1. HfTaGaC [P63mc]: r²SCAN cell volume per atom 15.0 Å3/atom
2. GdVO3 [Pnma]: r²SCAN+U mass density 7.38 g cm⁻³, decomposition energy (negative if stable) -71 meV per atom; vs experiment: density = 7.41 g/cm³ (perovskite, from unit-cell volume)
3. InGaSnO5 [Pnma]: r²SCAN modulus of elasticity in shear 55 GPa, E-modulus 148 GPa
4. Co2MnSn [Fm-3m], interstitial B: r²SCAN partial atomic volume of a single added B atom 14.8 Å³, net cell magnetic moment change ΔM for one added B atom 1.84 Bohr magnetons
5. B3Mo3Ni [Cmcm, #63]: r²SCAN elongation ratio of the Wulff shape 1.01, flatness of the crystal's equilibrium form 1.03, surface area fraction of the dominant form on the equilibrium crystal shape 24 %, surface energy weighted by Wulff facet area fractions 3.163 J m⁻², E_form (5 nm NP) -0.257 eV/atom, Wadell sphericity of the Wulff polyhedron 0.95
6. ordered In0.5Al0.5N [P3m1, #156], (10-11) facet: r²SCAN (remark: may be polar) surface energy 1.94 J m⁻²
7. As2BaS4 [P21/c, #14]: HSE theoretical band-gap energy 2.43 eV
8. In3GaO6 [R-3], (21-34) surface: band alignment in G0W0 (on r²SCAN's bands) quasiparticle ionisation energy (IE) from G_0W_0 7.68 eV, EA (G0W0, most stable surface) 4.30 eV
9. CuKS4Tb2 [Cmcm, #63], (011) facet: r²SCAN surface energy 0.66 J m⁻²
10. AgCuAl2Te4 [I-4], (132) surface: r²SCAN surface energy 0.47 J m⁻²
11. rock-salt YTe [Fm-3m]: r²SCAN+rVV10 mass density 6.22 g cm⁻³, atomisation energy per atom 4.97 eV/atom, total DOS at the Fermi energy 0.561 per eV per atom
12. A15 Mo3Sn [Pm-3n]: GGA-PBEsol bulk modulus B_0 236 GPa